| compound | symmetry | case | theory | result |
|---|---|---|---|---|
| tungsten digermanide | #139 | (001) biaxial strain, ε = +2% | vdW-DF | near-Fermi-level density of states (DOS, window half-width ≈ 0.2 eV) 0.350 states/eV per atom; average v_F 4.081 10⁵ m/s; strain energy E_s 11.83 meV atom⁻¹; half-trace of the in-plane stress tensor (compression negative) 5.641 GPa |
| B3N2As | P3m1 | at 4 GPa | rev-vdW-DF2 | near-Fermi-level density of states (DOS, window half-width ≈ 0.2 eV) 0.083 states/eV per atom |